{"compound": "ordered Mg0.25Cd0.75O", "space_group": "Pm-3m, cubic", "method": "DFT-PBEsol", "remark": "doubtful: the cell and its end members may not have kept one structure", "enthalpy of mixing ΔH_mix from the Fm-3m end members MgO and CdO [meV atom⁻¹]": 87.82}